We ran DFT (PBEsol) on orthorhombic CuIn₄ (110) (space group Ccce, orthorhombic) (11.0 Å film) and found that its work function is 4.12 eV.
When rock-salt ScP (110) (11.3 Å film) is calculated with DFT-LDA, the work function is 4.45 eV.
When trigonal LaLuO₃ (space group P3m1, trigonal) is calculated with DFT (PBEsol), the lattice constant a is 3.745 Å and the lattice constant c is 17.61 Å.
We ran MACE-MPA-0 (machine-learned potential) on orthorhombic Fe₂CoNi (100) (space group Pmma, orthorhombic) (5.3 Å film) and found that its surface energy is 2.31 J/m².